Calculated properties

Within HSE06@PBE, the (112̄0) surface plane of Cd₂ZnTe₃ in P3m1 (4.6 Å thick) is found to have an E_vac − E_CBM of 3.17 eV.
Within DFT-r2SCAN, the (110) surface of NaNO2 in Imm2 (12.1 Å film) is found to have an E_vac − E_CBM of 3.20 eV.
Within HSE06@PBE, the (100) surface of monoclinic AlGaO3 in C2/m (11.8 Å film) is found to have an E_vac − E_CBM of 3.44 eV.
The (100) surface plane of BaLiTeF in P4/nmm (4.5 Å thick) was studied in PBE0@PBE, where its E_vac − E_CBM equals 2.05 eV.